| Formula | Symmetry | System | lab value | Functional | Result |
|---|---|---|---|---|---|
| Au2GaSe3 | Cc | on the lattice of Au2GaTe3 | - | r²SCAN | near-Fermi-level density of states (DOS, window half-width ≈ 0.4 eV) 0.509 states/eV per atom |
| alpha-elemental tin | - | - | Debye temperature = 210 K (gray, calorimetric, low-temperature limit); Sn (I41/amd): Vickers hardness = 5 kgf/mm² (typical value), transverse speed of sound = 1.7 km/s (approximate); Sn (phase not stated): longitudinal speed of sound = 3.32 km/s (plate (bulk) velocity) | r²SCAN | empirically predicted hardness H_V 3.791 GPa; polycrystalline P-wave velocity 3.571 km/s; isotropic aggregate V_S 2.122 km/s; Debye temperature from elastic wave velocities 213.1 K |